Calculated properties

DFT-r2SCAN gives monoclinic HfCuZn11 [C2/m] a 450 nm reflectance of 60 %, a 550 nm reflectance of 56 %, a 633 nm reflectance of 57 % and a 650 nm reflectance of 57 %. DFT-r2SCAN predicts that orthorhombic Ga5P3Se3 [Pmm2] has a B0 of 60 GPa. DFT-r2SCAN gives orthorhombic Y3Zn2In3 [Cmcm] an indium 5p occupation number per atom of 2.8 and an In 5p-band center vs. EF (occupied states) of -2.22 eV. DFT-HSE06 gives monoclinic Rb2BiPuTe4 [P2/m] a calculated Eg (direct) of 1.71 eV. DFT-HSE06 predicts that monoclinic C8H8Cu2N8 [P2_1/c] has a calculated electronic band gap of 4.09 eV. DFT-r2SCAN predicts that rhombohedral YZrN2 [R-3m] has a B0 of 216 GPa. r²SCAN+rVV10 predicts that rhombohedral Ag3Sc3HfTe8 [R-3m] has a heat of formation of -0.88 eV/atom. DFT-r2SCAN gives trigonal LiSr2TcH6 [P-3m1] a principal component of the electric field gradient at the lithium site of -0.32 ×10²¹ V/m², an EFG asymmetry (Li) of 0.00, an unsigned quadrupole coupling constant (QCC) of Li of 0.305 MHz, a highest ν_NQR(Li) of 0.153 MHz, a principal component of the electric field gradient at the strontium site of 9.45 ×10²¹ V/m² and an EFG asymmetry (Sr) of 0.00.